Calculated properties

compound, space group, theory, remark, alloy formation enthalpy from the Pmm2 parent compounds YScIn₂N₄ and YScAl₂N₄ [meV/atom]
Al1 In1 N4 Sc1 Y1, "Pmm2, orthorhombic", PET-OMat-S (machine-learned potential), doubtful: the cell and its end members may not have kept one structure, 22.63